Formula & System & Functional & Remark & Leaving-group distance d(Hf–O_lg) at the attacked Hf [angstrom] & r(Hf_attacked–Cl_molecule) [angstrom] & Distance of the transferred hydrogen atom from the molecule's chlorine atom [angstrom] & O···H distance (leaving atom to transferred atom) [angstrom] \\
\hline
HfSiO4 with an amorphous structure & reaction Hf-O + HCl → Hf-Cl + H-O of one molecule with one Hf-O bond, at one 2.16 Å bond picked as typical, with the attacked Hf bonded to 7 O, and the leaving O to 1 Si and 2 Hf at angles of 91° and 137° to the bond, in the product & r²SCAN+rVV10 & a learned potential made the glass; the attacked bond doesn't fully break & 2.47 & 2.64 & 1.71 & 1.06 \\